Crystal  Symmetry  Case  Method  Theoretical band gap [eV]
BaSn$_2$Te$_3$  P$\bar{1}$, no. 2  (010) surface plane, slab thickness = 20.9 Å  HSE12s  0.84
In4AlP2Sb3  Cm  -  hybrid DFT (HSE06)  0.53
Ta$_{10}$W  C2/m, no. 12  (100) surface plane, slab thickness = 17.5 Å  DFT (r2SCAN)  0.00
RbNbCl$_6$  R$\bar{3}$m, no. 166  -  HSE12s  3.34
SrMgAu  Pnma, no. 62  (010) surface plane, slab thickness = 8.9 Å  DFT-PBEsol  0.00
MnSiGe  Fmm2  -  hybrid DFT (HSE06)  0.00
WSi$_2$C$_3$  -  (010)-oriented film, ≈14-Å-thick layer with the outermost C substituted by Sn, indices in the ordered crystal's lattice basis  hybrid DFT (HSE06)  0.00
Cs$_2$RuO$_2$Cl$_4$  I4/mmm, no. 139  (100) surface plane, slab thickness = 14.5 Å  HISS+SOC  3.74
ordered W$_{0.6}$Mo$_{0.4}$S$_{1.4}$Se$_{0.6}$  Cm, no. 8  two-dimensional (2D) nanosheet, layer count 1  vdW-DF3-opt2  1.68
Cu2CrS4  P-42m  -  hybrid DFT (HSE06)  1.15
Ca4LaSe5  I4/mmm  (001) surface, 14.8 Å film  DFT-PBEsol  0.00
Ca$_2$CdI$_6$  C2/m, no. 12  two-dimensional (2D) nanosheet, 2 monolayers  r²SCAN+D3(BJ)  3.21
Sc$_2$Pt$_2$In  P4/mbm, no. 127  (101) surface plane, slab thickness = 12.1 Å  DFT (LDA)  0.00
PbIn$_2$O$_4$  C2/m, no. 12  -  DFT (r2SCAN)  0.00
NaMgSb  P4/nmm  -  HSE06@PBE  1.60
KGeF3  -  (100) film, about 14 Å thick (on the ordered crystal's own axes), with Na for the outermost K  hybrid DFT (HSE06)  4.40